DFT results

Crystal; Space group; measured; Functional; Remark; ΔEf [eV per atom]
PtCu2Al; P2/m; -; HSE06; doubtful: it includes the strain energy of another functional's geometry; -0.51
Ti2TaNbC4; P2/m; -; OFR2; -; -0.92
Hf2GaZn3; R-3m; -; PBEsol; -; -0.33
Zr2TiTe6; C2/m; -; BEEF-vdW; -; -0.79
Al5PAs3Sb; Imm2; -; vdW-DF; doubtful: it includes the strain energy of another functional's geometry; -0.55
NbOsAs; F-43m; -; PET-OMat-S (machine-learned potential); -; -0.27
Cr7Al2; P-3m1; -; PET-OMat-S (machine-learned potential); -; -0.03
CdScAsS; R3m; -; HSE06; -; -0.99
Cu2In; Fd-3m; Cu2In (η, P63/mmc): formation enthalpy = -24 kJ/mol; rMS-RPBEl; -; -0.04
InSbTeSSe; Pm; -; PBEsol+D3(BJ); doubtful: it includes the strain energy of another functional's geometry; -0.14
VIr2Rh; P4/mmm; -; PET-OMAD-S (machine-learned potential); -; -0.46
TiNbC2; R-3m; -; r2SCAN-L; -; -0.86